Ta1 Zn1 (No. 123) by r2SCAN → N(EF) including spin-orbit coupling 0.57 per eV per atom, cohesive energy Ec including the spin-orbit interaction 4.54 eV/atom
Pu1 Sn4 Te5 (No. 139) by r2SCAN+rVV10 → N(EF) including spin-orbit coupling 0.82 per eV per atom
Ta2S8I (I422) by r2SCAN+rVV10 → N(EF) including spin-orbit coupling 0.09 per eV per atom
Al4 Au8 Y1 (No. 139) by r2SCAN → N(EF) including spin-orbit coupling 0.35 per eV per atom